First-principles data

Crystal	Symmetry	System	Method	Remark	ρλ along the c-axis [10⁻¹⁶ Ω m²]
WCu₅	R32	-	r2SCAN	doubtful: the cells may be in different spin or electronic states, so their differences needn't come from the stated change	24.38
CaCu₂Au₃	P6/mmm	cell parameters taken from CaCu₂Zn₃	r2SCAN	-	8.039
TaIrGe	P6̄m2	-	PBEsol	-	20.23
PtIrSi	P4/nmm	-	r2SCAN	-	13.54